Task: estimate the r2SCAN shifted to the HSE06 gap result for CdAlRhS4 in P4122.
Answer: refractive index at 589 nm (across c) 2.94 and refractive index at 589 nm (along c) 3.00

Task: estimate the DFT (r2SCAN) result for triclinic Co₁₉Ge₁₂ in #1.
Answer: volume 12.3 Å³ per atom

Task: estimate the DFT (r2SCAN) result for monoclinic CaMgSn in #11.
Answer: elastic constant (C11) 90.9 GPa, elastic constant (C12) 21.3 GPa, elastic constant (C13) 18.2 GPa, elastic constant (C22) 96.0 GPa, elastic constant (C23) 23.4 GPa and elastic constant (C33) 86.1 GPa

Q: What does DFT (r2SCAN) give for orthorhombic MgNiGe₂ in #63?
A: The states at the Fermi level is 0.31 per eV per atom.